DFT results

HSE gives hexagonal FeSe [P63/mmc] a largest local magnetic moment (spin contribution) of 3.400 μ_B. PBE+U predicts that orthorhombic CsTlCoO2 [Cccm] has a largest local magnetic moment (spin contribution) of 2.600 μ_B. r²SCAN gives triclinic SrV2Al2O7 [P1] a largest local magnetic moment (spin contribution) of 1.820 μ_B. r²SCAN predicts that tetragonal Na4CuNiF8 [I4/mcm] has a largest local magnetic moment (spin contribution) of 1.770 μ_B. PBE+U gives rhombohedral CdNiO2 [R-3m] (biaxially strained by -1.2% in the (0001) plane) a largest local magnetic moment (spin contribution) of 1.722 μ_B, an E_strained − E_unstrained of 2.426 meV/atom and a mean biaxial stress (tension positive) of -3.035 GPa. GGA-PBEsol gives HfNi2 [Fd-3m] (on the lattice of HfW2) a largest local magnetic moment (spin contribution) of 0.000 μ_B. PBE+U gives trigonal Na14Co2O9 [P-3] a largest local magnetic moment (spin contribution) of 2.630 μ_B. r²SCAN predicts that Sr3Ni2Ge4O14 [C2] has a largest local magnetic moment (spin contribution) of 1.810 μ_B. PBE+U gives orthorhombic KMgVF6 [Imma] a largest local magnetic moment (spin contribution) of 1.900 μ_B. RPBE predicts that hexagonal Eu4Ag3InAs4 [P-6m2] has a largest local magnetic moment (spin contribution) of 7.149 μ_B. GGA-PBE predicts that rhombohedral La2FeAlO6 [R-3] (under biaxial strain of +1.5% in the (0001) plane, other dimensions fixed) (remark: not the ground state) has a largest local magnetic moment (spin contribution) of 3.799 μ_B, an E_strained − E_unstrained of 6.698 meV/atom and a mean biaxial stress (tension positive) of 5.852 GPa. HSE predicts that a 2D sheet of chromium thiophosphate (CrPS4) (under an in-plane biaxial strain of +1%) has a largest local magnetic moment (spin contribution) of 2.982 μ_B.